Computed values

Crystal; Space group; Case; Method; Result
Ag2 B1 In1 S4; I-4, No. 82; -; DFT-r2SCAN; "lowest optical phonon at the zone centre (negative if imaginary) 27.57 cm⁻¹; mean lattice thermal conductivity at 300 K 0.730 W/(m K); lattice thermal conductivity across the c axis at 300 K 0.775 W/(m K); lattice thermal conductivity along the c axis at 300 K 0.639 W/(m K); mean lattice thermal conductivity at 300 K with a single isotope of each element 0.735 W/(m K)"
B2 IrAl; -; -0.75% uniaxial deformation along [001]; DFT-PBEsol; lowest optical phonon at the zone centre (negative if imaginary) 294.8 cm⁻¹
Au1 Mg1 Zn2; I4/mmm, No. 139; -; BEEF-vdW; lowest optical phonon at the zone centre (negative if imaginary) 88.07 cm⁻¹
YGe2TaO8; I-4m2; -; DFT-PBEsol; "lowest optical phonon at the zone centre (negative if imaginary) 81.24 cm⁻¹; mean electronic relative permittivity 4.521; mean lattice thermal conductivity at 300 K 9.129 W/(m K); lattice thermal conductivity across the c axis at 300 K 8.555 W/(m K); lattice thermal conductivity along the c axis at 300 K 10.28 W/(m K); mean lattice thermal conductivity at 300 K with a single isotope of each element 9.167 W/(m K)"
F6 Rh1 Sr1; R-3, No. 148; -; DFT-r2SCAN; lowest optical phonon at the zone centre (negative if imaginary) 97.46 cm⁻¹
Pb2 S1 Sc2 Te4; R3m, No. 160; -; r²SCAN+rVV10; lowest optical phonon at the zone centre (negative if imaginary) 19.74 cm⁻¹
Sc2ZnAl; P4/mmm; -; SG4; lowest optical phonon at the zone centre (negative if imaginary) 154.0 cm⁻¹
B2 Nb4 Sb1 Sn1; P-6m2, No. 187; -; DFT-PBEsol; "lowest optical phonon at the zone centre (negative if imaginary) 88.08 cm⁻¹; resistivity from phonons at 300 K (in the basal plane) 21.04 μΩ cm; resistivity from phonons at 300 K (along c) 23.64 μΩ cm; electron-phonon coupling constant λ 0.246; electrons' mean free path at 300 K 11.93 nm"
B2 Cr1 Re1; Amm2, No. 38; -; PET-OMat-S (machine-learned potential); lowest optical phonon at the zone centre (negative if imaginary) 201.7 cm⁻¹
Ga1 Ir2 La1 Ti1; I-4m2, No. 119; -; DFT-PBEsol; "lowest optical phonon at the zone centre (negative if imaginary) 84.52 cm⁻¹; resistivity from phonons at 300 K (in the basal plane) 53.31 μΩ cm; resistivity from phonons at 300 K (along c) 124.8 μΩ cm; electron-phonon coupling constant λ 0.646; electrons' mean free path at 300 K 2.390 nm"
Au1 Ba2; P-3m1, No. 164; -; HISS+SOC; lowest optical phonon at the zone centre (negative if imaginary) 57.31 cm⁻¹
MnGe; P213; at 10 GPa; DFT-r2SCAN; lowest optical phonon at the zone centre (negative if imaginary) 136.9 cm⁻¹
Ag1 Cu5; Cmmm, No. 65; -; HISS; lowest optical phonon at the zone centre (negative if imaginary) 109.2 cm⁻¹
L12 FePd3; -; (110) in-plane biaxial strain of +1.5%; DFT-PBEsol; lowest optical phonon at the zone centre (negative if imaginary) 124.3 cm⁻¹
Bi1 Na1 O6 Sc2; R3, No. 146; at a pressure of 16 GPa; SevenNet-0 (machine-learned potential); lowest optical phonon at the zone centre (negative if imaginary) 152.1 cm⁻¹
C3 Ca3 Se1; Cmmm, No. 65; -; PBEsol+D4; lowest optical phonon at the zone centre (negative if imaginary) 45.48 cm⁻¹